DFT results

LuCu3(BO3)2 [R-3]
functional: DFT-r2SCAN
density ρ: 6.07 g cm⁻³
energy above the lowest-energy combination of other phases: 160 meV per atom
cohesive energy: 5.76 eV atom⁻¹

filled skutterudite BaOs4Sb12
functional: PBEsol, quasi-harmonic to first order
mean linear CTE (300–1000 K, PBEsol): 8.3 ppm/°C
α_L (directional mean, 300 K, PBEsol): 8.0 ppm/°C
Grüneisen γ (PBEsol, 300 K): 1.51
thermal pressure coefficient αK_T at room temperature (PBEsol): 2.55 MPa/K

cubic Ba3SbI3 [Pm-3m]
functional: r²SCAN+rVV10
electron effective mass: 0.45 m0

orthorhombic sodium tungstate [Fddd]
functional: DFT-HSE06
theoretical smallest direct gap: 5.98 eV

NbNi5Ga4 [P-3m1]
functional: PBEsol, Reuss's bound at 300 K
PBEsol-calculated K_Reuss at room temperature: 173.9 GPa

rhombohedral In4Sn [R-3m]
functional: DFT-r2SCAN
net magnetic moment μ: 0.00 μB per atom

Cs2GeCl2F4 [I4/mmm]
functional: DFT-HSE06
theoretical E_g: 6.04 eV

hexagonal CuIn [P6/mmm]
functional: r²SCAN with the coupling to phonons
linear specific heat coefficient at the r2SCAN level: 1.97 mJ/(mol K²)

Ba2Th3Pd5P5 [P3m1]
functional: DFT-r2SCAN
formation energy from the elements: -1.29 eV atom⁻¹

tetragonal AgTmS2 [I4_1md]
functional: DFT-HSE06
remark: 4f levels left out
theoretical E_g: 1.87 eV

NiAs-type manganese selenide
functional: DFT-r2SCAN
density ρ: 5.63 g cm⁻³
energy above the lowest-energy combination of other phases: 14 meV per atom
cohesive energy: 3.80 eV atom⁻¹
lab value: MnSe (Fm-3m): density 5.45 g/cm³, cohesive energy 680 kJ/mol (heats of formation)

hexagonal Rh2Te3 [P6_322]
functional: DFT-r2SCAN
theoretical E_g: 0.00 eV